Simulation summary

Se-As glass (18 at.% As, balance Se) / r2SCAN (remark: a learned potential made the glass) / static dielectric constant 9.63
aluminum zirconium magnesium oxide glass (Al<sub>0.6</sub>Zr<sub>0.26</sub>Mg<sub>0.14</sub>O<sub>1.56</sub>) / r2SCAN (remark: a learned potential made the glass) / static dielectric constant 12.7
SiAlON glass (25.8 at.% Si, 12.1 at.% Al, 46.5 at.% O and 15.5 at.% N) / r2SCAN (remark: a learned potential made the glass) / static dielectric constant 6.42
amorphous Si90Ba10 oxynitride with 55% N / r2SCAN (remark: a learned potential made the glass) / static dielectric constant 7.81
zinc indium aluminum oxide glass (Zn<sub>0.49</sub>In<sub>0.39</sub>Al<sub>0.12</sub>O<sub>1.255</sub>) / r2SCAN (remark: a learned potential made the glass) / static dielectric constant 13.2
amorphous Ge18In16Te35S31 / r2SCAN (remark: a learned potential made the glass) / static dielectric constant 20.2
aluminum zirconium hafnium oxide glass (Al<sub>0.77</sub>Zr<sub>0.16</sub>Hf<sub>0.07</sub>O<sub>1.615</sub>) / r2SCAN (remark: a learned potential made the glass) / static dielectric constant 11.6
Zr-Si-Hf-O glass (cation ratio Zr:Si:Hf = 41:33:26) / r2SCAN (remark: a learned potential made the glass) / static dielectric constant 13.6
IGZO glass (Zn:In:Ga = 43:33:24) / r2SCAN (remark: a learned potential made the glass) / static dielectric constant 14.3
Si-H-N-O glass (36 at.% H, 19 at.% N and 5 at.% O, balance Si, 2.348 g/cc) / r2SCAN (remark: a learned potential made the glass) / static dielectric constant 8.73
hafnium yttrium aluminum oxide glass (Hf<sub>0.55</sub>Y<sub>0.36</sub>Al<sub>0.09</sub>O<sub>1.775</sub>) / r2SCAN (remark: a learned potential made the glass) / static dielectric constant 19.4
amorphous Sb42Se33Te25 / r2SCAN (remark: a learned potential made the glass) / static dielectric constant 35.1
S-Ge-Te-Se glass (28 at.% Ge, 22 at.% Te and 7 at.% Se, balance S) / r2SCAN (remark: a learned potential made the glass) / static dielectric constant 9.07
lead hafnium lanthanum tungsten oxide glass (Pb<sub>0.5</sub>Hf<sub>0.26</sub>La<sub>0.14</sub>W<sub>0.1</sub>O<sub>1.53</sub>) / r2SCAN (remark: a learned potential made the glass) / static dielectric constant 21.3
amorphous Ta80La9Al6Hf5 oxide / r2SCAN (remark: a learned potential made the glass) / static dielectric constant 17.5
LaZrSiYON glass (16.1 at.% La, 10.6 at.% Zr, 9 at.% Si, 3.5 at.% Y, 45 at.% O and 15.8 at.% N) / r2SCAN (remark: a learned potential made the glass) / static dielectric constant 21.6